We ran GW (G₀W₀@HSE06) on Cs₂La₂Se₃Te (P3m1, No. 156) (+3% biaxial strain parallel to (11-20)) and found that its theoretical Eg^dir is 3.253 eV.

We ran PBEsol on NaScSe₂ (P6₃/mmc, No. 194) and found that its theoretical Eg^dir is 1.872 eV.

We ran PBEsol on Au₂PdSn₄ (R-3m, No. 166) and found that its formation energy from the elements is -0.3 eV/atom.

We ran r2SCAN on HgMnSSe (Cm) and found that its atomic volume is 26 A^3/atom.

When CsTcF6 (R-3m) is calculated with mTASK (remark: doubtful: a missing or small moment may come from starting with too little spin, or none), the DOS within ~0.2 eV of EF is 2.053 states/eV per atom.

When BiPTl₂ (I-42d, No. 122) (+4.5% [001]/[110] shear strain) is calculated with HSE06, the theoretical band gap Eg is 0.0 eV.

When SrC2 (C2/m) is calculated with PBEsol, the minimum Sr–neighbor distance d_min is 2.735 Å.

When MoN₄Na₂Si (I-4, No. 82) (+4.5% biaxial strain parallel to (001)) is calculated with PBEsol, the strain energy is 17.17 meV per atom and the average of the two in-plane principal stresses (tension taken as positive) is 4.348 GPa.